[LC-ωPBE-D3(BJ)/SMD//B3LYP-D4 with no outer waters] aqueous conversion of [Ge(C2H3O2)(C2H4O2)(OH)3] (trigonal bipyramidal, singlet, ligand bound by 2 carboxyl O, protonated at carboxyl O) to [Ge(C2H3O2)2(OH)2(H2O)2] (octahedral, singlet, ligand bound by 2 carboxyl O), balanced by liquid water; ligand, in any protonation state: acetate (remark: not checked against measurements): standard-state Gibbs free energy change (25 °C) = 33.1 kJ/mol
[PBE0-D3(BJ)/SMD//B3LYP-D4 with no outer waters] aqueous conversion of [Fe(NO2)(H2O)5]²⁺ (pentagonal bipyramidal, sextet, ligand bound by 2 O) to [Fe(NO2)(H2O)4]²⁺ (octahedral, sextet, ligand bound by 2 O), balanced by liquid water; ligand, in any protonation state: nitrite (remark: not checked against measurements): standard-state Gibbs free energy change (25 °C) = 13.6 kJ/mol
[ωB97M-V/SMD//B3LYP-D4 with 12 explicit outer waters and a learned potential's vibrations] aqueous conversion of [Sc(C2H5O7P2)(OH)(H2O)3]⁻ (octahedral, singlet, ligand bound by 2 phosphoryl O, protonated at alcohol O and phosphoryl O) to [Sc(C2H5O7P2)(OH)(H2O)4]⁻ (capped trigonal prismatic, singlet, ligand bound by 2 phosphoryl O, protonated at alcohol O and phosphoryl O), balanced by liquid water; ligand, in any protonation state: 1-hydroxyethane-1,1-diphosphonate (remark: not checked against measurements; unsure by about 10 kJ/mol): standard-state Gibbs free energy change (25 °C) = 28.0 kJ/mol
[LC-ωPBE-D3(BJ)/SMD//B3LYP-D4 with no outer waters] aqueous conversion of [NbO(O2)(OH)(H2O)3] (distorted pentagonal bipyramidal, singlet, ligand bound by 2 O) to [Nb(O2)(OH)3(H2O)2] (pentagonal bipyramidal, singlet, ligand bound by 2 O), balanced by liquid water; ligand, in any protonation state: peroxide (remark: not checked against measurements): standard-state Gibbs free energy change (25 °C) = -10.5 kJ/mol
[ωB97M-V/SMD//B3LYP-D4 with no outer waters] aqueous conversion of [Mn(OH)(H2O)5]⁺ (octahedral, sextet) to [Mn(OH)(H2O)4]⁺ (trigonal bipyramidal, sextet), balanced by liquid water (remark: not checked against measurements): standard-state Gibbs free energy change (25 °C) = 6.7 kJ/mol
[LC-ωPBE-D3(BJ)/SMD//B3LYP-D4 with no outer waters] aqueous conversion of [CeCl(OH)(H2O)6]⁺ (dodecahedral, doublet) to [CeCl(OH)(H2O)5]⁺ (pentagonal bipyramidal, doublet), balanced by liquid water (remark: not checked against measurements): standard-state Gibbs free energy change (25 °C) = -1.7 kJ/mol
[r²SCAN-D4/SMD//B3LYP-D4 with no outer waters] aqueous conversion of [NbO(H3SiO4)(OH)3(H2O)]⁻ (distorted octahedral, singlet, ligand bound by 1 O, protonated at O ×3) to [NbO(H2SiO4)(OH)2(H2O)]⁻ (octahedral, singlet, ligand bound by 2 O, protonated at O ×2), balanced by liquid water; ligand, in any protonation state: silicate (remark: not checked against measurements): standard-state Gibbs free energy change (25 °C) = 16.1 kJ/mol
[LC-ωPBE-D3(BJ)/SMD//B3LYP-D4 with no outer waters] the aqueous conversion of [Ce(HO2)2(H2O)5]²⁺ (distorted tricapped trigonal prismatic, singlet, ligand bound by 2 O and 2 OH, protonated at coordinated O ×2) to [Ce(HO2)2(H2O)6]²⁺ (bicapped square antiprismatic, singlet, ligand bound by 2 O and 2 OH, protonated at coordinated O ×2), balanced by liquid water; ligand, in any protonation state: peroxide (remark: not checked against measurements): standard-state Gibbs free energy change (25 °C) = 9.9 kJ/mol
[PBE0-D3(BJ)/SMD//B3LYP-D4 with no outer waters] aqueous conversion of [Ge(C2O4)(OH)2(H2O)2] (octahedral, singlet, ligand bound by 2 carboxyl O) to [Ge(C2O4)(OH)2(H2O)] (trigonal bipyramidal, singlet, ligand bound by 2 carboxyl O), balanced by liquid water; ligand, in any protonation state: oxalate (remark: not checked against measurements): standard-state Gibbs free energy change (25 °C) = -16.0 kJ/mol
[ωB97M-V/SMD//B3LYP-D4 with no outer waters] aqueous conversion of [Co(C6H6O7)(H2O)3] (octahedral, quartet, ligand bound by 1 alcohol OH and 2 carboxyl O, protonated at carboxyl O and coordinated alcohol O) to [Co(C6H6O7)(H2O)5] (octahedral, quartet, ligand bound by 1 carboxyl O, protonated at alcohol O and carboxyl O), balanced by liquid water; ligand, in any protonation state: citrate (remark: not checked against measurements): standard-state Gibbs free energy change (25 °C) = 19.1 kJ/mol
[ωB97M-V/SMD//B3LYP-D4 with no outer waters] aqueous conversion of [Zr(NH2O)(OH)3(H2O)2] (distorted pentagonal bipyramidal, singlet, ligand bound by 1 O on N and 1 amine N) to [Zr(NH2OH)(OH)4(H2O)] (octahedral, singlet, ligand bound by 1 O on N, protonated at amine N), balanced by liquid water; ligand, in any protonation state: hydroxylamine (remark: not checked against measurements): standard-state Gibbs free energy change (25 °C) = -4.1 kJ/mol
[ωB97M-V/SMD//B3LYP-D4 with no outer waters] aqueous conversion of [Mn(NH3)6]³⁺ (octahedral, quintet) to [Mn(NH3)6]³⁺ (octahedral, triplet) (remark: not checked against measurements): standard-state Gibbs free energy change (25 °C) = 21.6 kJ/mol
[ωB97M-V/SMD//B3LYP-D4 with 12 explicit outer waters and a learned potential's vibrations] aqueous conversion of [Zn(CH3S)(H2O)4]⁺ (trigonal bipyramidal, singlet, ligand bound by 1 thiol S) to [Zn(CH3S)(H2O)5]⁺ (octahedral, singlet, ligand bound by 1 thiol S), balanced by liquid water; ligand, in any protonation state: methanethiolate (remark: not checked against measurements; unsure by about 10 kJ/mol): standard-state Gibbs free energy change (25 °C) = 11.0 kJ/mol
[ωB97M-V/SMD//B3LYP-D4 with no outer waters] the aqueous conversion of [ScCl(H2O)7]²⁺ (square antiprismatic, singlet) to [ScCl(H2O)5]²⁺ (octahedral, singlet), balanced by liquid water (remark: not checked against measurements): standard-state Gibbs free energy change (25 °C) = -19.2 kJ/mol
[ωB97M-V/SMD//B3LYP-D4 with no outer waters] aqueous conversion of [Fe(C3H2O4)(OH)(H2O)3] (octahedral, sextet, ligand bound by 2 carboxyl O) to [Fe(C3H2O4)(OH)(H2O)2] (trigonal bipyramidal, sextet, ligand bound by 2 carboxyl O), balanced by liquid water; ligand, in any protonation state: malonate (remark: not checked against measurements): standard-state Gibbs free energy change (25 °C) = 3.8 kJ/mol
[PBE0-D3(BJ)/SMD//B3LYP-D4 with no outer waters] the aqueous conversion of [SrCl(H2O)7]⁺ (square antiprismatic, singlet) to [SrCl(H2O)6]⁺ (pentagonal bipyramidal, singlet), balanced by liquid water (remark: not checked against measurements): standard-state Gibbs free energy change (25 °C) = -0.4 kJ/mol